{"formula": "Mo6Ta5Hf", "sg": "Immm, no. 71", "case": "(001) surface, 13.6 Å thick layer", "xc": "r2SCAN", "surface energy [J/m2]": 2.86}
{"formula": "Bi2La3Se", "sg": "P-3m1, no. 164", "case": "(10-10) surface, 7.8 Å thick layer", "xc": "HSE03", "WF [eV]": 2.92}
{"formula": "RhNb4", "sg": "R-3m, no. 166", "case": "(11-20) surface, 9.1 Å thick layer", "xc": "r2SCAN", "mean NN distance [angstrom]": 2.713, "slab thickness between the outermost nuclei [angstrom]": 6.845, "closest atom–atom distance [angstrom]": 2.628}
{"formula": "La3PAs2", "sg": "Immm, no. 71", "case": "(001) surface, 19.3 Å thick layer", "xc": "r2SCAN", "average DOS within approximately ±0.2 eV of the Fermi level [states/eV per atom]": 0.161}
{"formula": "Hf8Ni6CuAu", "sg": "Cm", "xc": "HSE06", "remark": "doubtful: it includes the strain energy of another functional's geometry", "heat of formation [eV atom⁻¹]": -0.41}
{"formula": "Al3In4P4As3", "sg": "Cm, no. 8", "case": "Ge at the P position (site 3 of 4), on 1 of 12 sublattice sites", "xc": "r2SCAN", "substitution energy E_sub [eV]": 1.95}
{"formula": "V11Ir", "sg": "Immm", "case": "(001) surface, 12.5 Å film", "xc": "OFR2", "WF [eV]": 4.76}
{"formula": "C15 TiCo2", "sg": "Fd-3m", "case": "Al substituting for Co, 1 in 16", "xc": "r2SCAN", "average DOS within approximately ±0.4 eV of the Fermi level [states/eV per atom]": 1.302}
{"formula": "ZnHg5SeTe5", "sg": "P1, no. 1", "case": "neutral interstitial Zn, 36-atom host supercell", "xc": "r²SCAN+rVV10", "calculated energy gap between occupied and unoccupied states [eV]": 0.000}
{"formula": "Pd6MnHf", "sg": "P6_3/mmc, no. 194", "case": "Fe at the Mn position, on 1 of 4 sublattice sites", "xc": "PBEsol", "average DOS within approximately ±0.4 eV of the Fermi level [states/eV per atom]": 0.675, "spin polarisation near the Fermi level [%]": 9.54, "total magnetization of the cell [μB]": 15.53, "largest local magnetic moment (spin contribution) [μB]": 3.890}
{"formula": "MoPd9Ag2", "sg": "P4/mmm", "case": "neutral Pd vacancy (site 1 of 4), 24-atom cell, from the pure elements", "xc": "BEEF-vdW", "remark": "doubtful: it includes the strain energy of another functional's geometry", "defect formation energy [eV]": 1.27}
{"formula": "GaB3N3P", "sg": "P3m1, no. 156", "case": "(11-20) surface, 5.8 Å thick layer", "xc": "PBEsol", "calculated bandgap [eV]": 0.90}